First-principles data

hexagonal Ca$_3$C$_3$Se (space group P$\bar{6}$m2), hole carriers; r²SCAN with spin–orbit coupling; peak thermoelectric power factor per relaxation time at 300 K: 6.0 ×10¹⁰ W/(m K² s); peak thermoelectric power factor per relaxation time at 600 K: 15 ×10¹⁰ W/(m K² s); peak thermoelectric power factor per relaxation time at 900 K: 24 ×10¹⁰ W/(m K² s)
MgCdTe2 (space group P-4m2), electrons; r²SCAN with spin–orbit coupling; maximum PF/τ at 300 K with a Seebeck coefficient of at least 100 μV/K in magnitude: 1.6 ×10¹⁰ W/(m K² s); maximum PF/τ at 600 K with a Seebeck coefficient of at least 100 μV/K in magnitude: 4.3 ×10¹⁰ W/(m K² s); maximum PF/τ at 900 K with a Seebeck coefficient of at least 100 μV/K in magnitude: 15 ×10¹⁰ W/(m K² s)